Computed values

crystal & symmetry & theory & remark & result \\
\hline
Cs3KTc2O8 & C2/m & r²SCAN shifted to the HSE06 gap & - & calculated absorption onset relative to the band gap 0.09 eV; photon energy at which the direct absorption coefficient reaches 10 μm⁻¹ 1.91 eV; direct absorption coefficient at 589 nm 0.061 per μm; photovoltaic efficiency limit of a 0.5 μm film from direct optical transitions 13.9 % \\
Cu-Ag-Al compound Cu5AgAl6 & P2/m, No. 10 & r2SCAN & - & energy width ΔE of the hyperbolic window 0.00 eV; average interband dielectric loss factor ε″ over the 800–2500 nm band 45 \\
hafnium zinc silicide HfZn2Si & P4/mmm, No. 123 & r2SCAN & - & volume-normalised absorption cross-section of a small spherical particle in water over 400–700 nm 11 μm²/μm³; volume-normalised absorption cross-section of a small spherical particle in water over 700–1350 nm 7.3 μm²/μm³ \\
B2BaO4 & Imma, No. 74 & r2SCAN & - & hole effective mass along the a axis 1.0 m₀; hole mass parallel to the c-axis 4.6 m₀; mh* along b 7.7 m₀ \\
MnFe3 & Fm-3m & r2SCAN & - & average volume per atom 12.5 A^3/atom \\
potassium cerium tantalum oxide K3CeTa2O9 & P-3m1, No. 164 & r2SCAN & - & resistivity–mean free path product along the worst axis 54.2 ×10⁻¹⁶ Ω m²; spin polarization of the current -100 % \\
cesium promethium actinium sulfide Cs4PmAc3S8 & R-3m, No. 166 & r²SCAN+rVV10 & 4f levels left out & E above hull 10 meV atom⁻¹; density 4.99 g/cm³; formation energy per atom including spin-orbit coupling -2.158 eV per atom \\
CaGa2GeO6 & C2/c, No. 15 & r2SCAN & - & calculated electronic band gap 3.43 eV \\